Computed values

formula & case & functional & remark & ¹⁷O quadrupolar coupling constant C_Q [MHz] & η (EFG) \\
\hline
amorphous phase of InGaZnO4 (3 K/ps quench) & O atom (bonded to 1 In, 1 Ga and 2 Zn; 2.91 Å from the defect) at an O vacancy holding two H (charge +2; as one H on metal and a hydroxyl; the missing O was bonded to 1 In, 1 Ga and 1 Zn; nearest metals In at 2.0 Å, Ga at 2.0 Å, Zn at 2.5 Å, Zn at 2.9 Å and Ga at 2.9 Å) & r²SCAN & such values missed their lab check; a learned potential made the glass & -2.65 & 0.49 \\